Computed values

PBEsol on HSE06 geometries run on c-elemental silicon, scandium in an interstitial position, charge 0, spin 3/2, about Td symmetry, nucleus: Si with 4 Si at 2.32 to 2.45 Å and 1 Sc at 2.51 Å, 2.51 Å from the atom with the most spin, mean of 4 alike (remark: the ground state is unsure; sensitive to the k-mesh) finished: net spin within the atom's Voronoi cell = 0.057 electrons